| compound | space group | functional | N_5d(E<sub>F</sub>) of Ba in states/(eV·Ba atom) | N_3d(E<sub>F</sub>) of Cu in states/(eV·Cu atom) | N_4s(E<sub>F</sub>) of Ga in states/(eV·Ga atom) | N_4p(E<sub>F</sub>) of Ga in states/(eV·Ga atom) |
|---|---|---|---|---|---|---|
| BaCu<sub>3</sub>Ga<sub>2</sub> | Cmcm | DFT-r2SCAN | 0.79 | 0.11 | 0.051 | 0.49 |